Calculated properties

Within DFT-HSE06, Ga₂Ni₄GdLa (P6̄m2, hexagonal) is found to have a magnetic moment of 0.92 μB per atom.
Within HSE06+D3(BJ), C₈H₂₄Cl₂CuN₄O₈ (P1̄, triclinic) is found to have a magnetic moment of 0.02 μB per atom.
Ir₃Co₅Rh (Imm2, orthorhombic) was studied in DFT-r2SCAN, where its magnetic moment equals 1.29 μB per atom.
Within DFT-PBEsol, NiSr₃N₃ (Cmcm, orthorhombic) is found to have a magnetic moment of 0.00 μB per atom.
Within r²SCAN+SOC, Co₂NpGe₂ (I4/mmm, tetragonal) is found to have a magnetic moment of 0.84 μB per atom.
Au₅Ni₄ (I4/mmm, tetragonal) (cell parameters taken from Pd₄Au₅) was studied in DFT-PBEsol, where its magnetic moment equals 0.16 μB per atom.
Within PBEsol+SOC, In₃Co₂ (P3̄m1, trigonal) is found to have a magnetic moment of 0.14 μB per atom.
Co₃Mn₂Si (P6₃/mmc, hexagonal) was studied in DFT-PBEsol, where its magnetic moment equals 1.53 μB per atom.
Fe₂TiSr₃O₉ (P4/mmm, tetragonal) (under uniaxial strain of -0.8% in the [110] direction) was studied in DFT-HSE06, where its magnetic moment equals 0.53 μB per atom.
Within DFT-PBEsol, ScMn3Pt12 (P4/mmm) is found to have a magnetic moment of 0.76 μB per atom.
TbKCs₂Cl₆ (P4/mmm, tetragonal) (P4/mmm configuration, 67% heteroatomic pairs) was studied in TASK, where its magnetic moment equals 0.60 μB per atom.
Within DFT-PBEsol, Li₂Co₅Fe (I4/mmm, tetragonal) is found to have a magnetic moment of 1.25 μB per atom.